At the MGGAC level, a neutral Pt vacancy (site 3 of 4) in Ti2Pt9Ge (P4/mmm) (24-atom cell) (remark: doubtful: the average over energy may be far from the value at the Fermi level itself, and can even change the other way) shows a DOS within ~0.4 eV of E_F of 0.407 states/eV per atom. At the LDA level, Mg3Hf2(11-20) (R-3m) (11.1 Å film) shows a DOS within ~0.2 eV of E_F of 0.710 states/eV per atom. At the MACE-MPA-0 (machine-learned potential) level, Y2PtAl (P4/mmm) shows a minimum optical phonon frequency ω_min at the Γ point (imaginary modes negative) of 80.11 1/cm. At the LDA level, PdPtNi2GeTi (P4mm) (remark: doubtful: it includes the strain energy of another functional's geometry) shows an enthalpy of mixing ΔH_mix from the P4mm end members Pd2Ni2GeTi and Pt2Ni2GeTi of 24.79 meV per atom. According to PBEsol, Ti substituting for Sc (next to 6 S) in Sc4SeS3 (Pm-3m) (1 in 16) has a DOS within ~0.4 eV of E_F of 0.594 states/eV per atom. According to r2SCAN, a neutral missing iridium atom (Va_Ir) (14-fold site) in V3Ir4Al8 (Pm-3m) (30-atom cell) (remark: doubtful: the run may have ended in a false, metastable or unconverged electronic or spin state) has a DOS within ~0.4 eV of E_F of 0.439 states/eV per atom, a spin polarisation of the electronic states near the Fermi level of 18.08 %, a total spin moment m_s of the cell of 4.185 μB and a maximum atom-resolved spin moment of 0.810 μB. At the HSE06 level, the (110) surface of ScZrRh2 (Fm-3m) (11.4 Å film) (remark: doubtful: it includes the strain energy of another functional's geometry) shows a surface energy per unit area of 1.45 J/m². According to r2SCAN, Ba2InO3F(100) (P4/nmm) (4.2 Å film) has an ionization potential (IP) of 4.49 eV. At the r²SCAN+SOC level, aluminum incorporated on the gallium sublattice (Al_Ga) in Ca4GaP (P4/mmm) (12.5% Al) shows a DOS within ~0.4 eV of E_F of 0.409 states/eV per atom. At the r²SCAN+rVV10 level, Cd substituting for Al in ScIn2Al2N5 (Imm2) (1 in 10) shows a substitution energy of 5.36 eV. At the HSE06 level, iron incorporated on the copper sublattice (Fe_Cu) in IrCuIn4 (Fmmm) (1 in 4) shows a DOS within ~0.4 eV of E_F of 0.416 states/eV per atom, a spin polarisation of the electronic states near the Fermi level of 0.02 %, a total spin moment m_s of the cell of 3.387 μB and a maximum atom-resolved spin moment of 3.323 μB. At the r2SCAN level, bromine incorporated on the carbon sublattice (Br_C) in AgNCO (P21/m) (1 in 8) shows a total spin moment m_s of the cell of 1 μB and a maximum atom-resolved spin moment of 0.317 μB. According to SevenNet-l3i5 (machine-learned potential), La2InGaO6 (P21/c) has a Voigt–Reuss–Hill shear modulus of 61.28 GPa, an isotropic Young's modulus in the Voigt–Reuss–Hill (VRH) scheme of 161.8 GPa, an ω_max(Γ) of the simulation cell of 593.5 1/cm, an enthalpy of mixing ΔH_mix from the Pnma end members LaInO3 and LaGaO3 of 12.30 meV per atom, a polycrystalline Poisson's ratio ν (Hill average) of 0.320 and a longitudinal sound velocity v_l (polycrystalline) of 5.780 km s⁻¹. According to HSE06, Sc4Sn2N (I4/mmm) has a DOS within ~0.4 eV of E_F of 0.580 states/eV per atom. According to PBEsol, Ir substituting for Pt in TiWCoPt (Pmmm) (1 in 8) has a DOS within ~0.4 eV of E_F of 0.895 states/eV per atom. At the LDA level, gallium incorporated on the cadmium sublattice (Ga_Cd) (site 3 of 6) in Cd6ZnSTe6 (P1) (1 in 12) (remark: doubtful: it includes the strain energy of another functional's geometry) shows a substitution energy of 0.83 eV. According to PBEsol, MoFe2Al(110) (Fm-3m) (4.1 Å film) (remark: not the ground state) has a maximum atom-resolved spin moment of 0.000 μB. According to WC, K4PdAs2 (R-3m) has a DOS within ~0.2 eV of E_F of 0.812 states/eV per atom. According to r2SCAN, a neutral missing niobium atom (v_Nb) in ScNb2Si2 (P4/mbm) (30-atom cell, from the pure elements) has a formation energy E_f of 3.74 eV. At the r2SCAN level, HfZrVN3(010) (Imm2) (4.4 Å film) shows a DOS within ~0.2 eV of E_F of 0.394 states/eV per atom, a spin polarisation of the electronic states near the Fermi level of 12.99 % and a maximum atom-resolved spin moment of 1.954 μB. According to r2SCAN, Pb substituting for Ge in Zr4Co7Ge6 (Im-3m) (1 in 12) has an a of 7.879 Å, an avg. dopant–NN distance (5 neighbors) of 2.606 Å and a change in average atomic volume of 2.056 %. According to AM05, Ni substituting for Pt (site 4 of 7) in Pt7Cu5 (P4mm) (14.3% Ni) has a DOS within ~0.4 eV of E_F of 1.007 states/eV per atom, a spin polarisation of the electronic states near the Fermi level of -8.83 %, a total spin moment m_s of the cell of 0.796 μB and a maximum atom-resolved spin moment of 0.482 μB. According to HSE06+D3(BJ), Sb2STe2 (P2/m) (remark: doubtful: the gap is so narrow that the bands may be inverted) has a harmonic mean of the directional hole effective masses of 0.076 m₀. According to HSE12, As substituting for C in Y2CBr2 (R-3m) (1 in 7) (remark: doubtful) has a total spin moment m_s of the cell of 0.500 μB and a maximum atom-resolved spin moment of 0.028 μB. At the OFR2 level, Ti3MoSi4 (Pm) shows a DOS within ~0.4 eV of E_F of 0.589 states/eV per atom. According to r²SCAN+D3(BJ), cadmium incorporated on the gallium sublattice (Cd_Ga) in BaGaBO3F2 (P63/m) (1 in 6) has a substitution energy of 4.76 eV. At the r²SCAN+D3(BJ)-ATM level, cadmium incorporated on the antimony sublattice (Cd_Sb) in Ca4InSb (P4/mmm) (1 in 4) shows a substitution energy of 3.27 eV. According to HSE06, a neutral missing cadmium atom (v_Cd) (site 5 of 6) in Cd6SSeTe4 (Cm) (24-atom cell, from the pure elements) (remark: doubtful: it includes the strain energy of another functional's geometry) has a formation energy E_f of 3.83 eV. According to LDA, CaHOF(100) (Pmn21) (8.8 Å film) (remark: doubtful: it includes the strain energy of another functional's geometry) has a surface energy per unit area of 1.02 J/m². At the r²SCAN-L level, Cr2ZnC (P63/mmc) (remark: doubtful) shows a maximum atom-resolved spin moment of 0.648 μB. At the PBE0-1/3 level, GaSi3C3N (Pm) shows a calculated widest band gap in the vicinity of the Fermi level of 4.897 eV and a calculated ε(lowest unoccupied) − ε(highest occupied) of 4.897 eV. At the r²SCAN+SOC level, a neutral missing antimony atom (v_Sb) (site 2 of 2) in Sc4AsSb2Bi (P2/m) (32-atom cell, from the pure elements) (remark: doubtful: it includes the strain energy of another functional's geometry) shows a formation energy E_f of 3.20 eV.